First-principles data

1. zinc-blende InP in F-43m, vacancy on P's site, charge +1: HSE06 (remark: a lower structure may have been missed; this charge state may not be the stable one) distance from the vacancy site to its 2 nearest In neighbors 2.18 Å, radial distance r from the vacancy to its 3rd to 4th nearest indium atoms 2.96 Å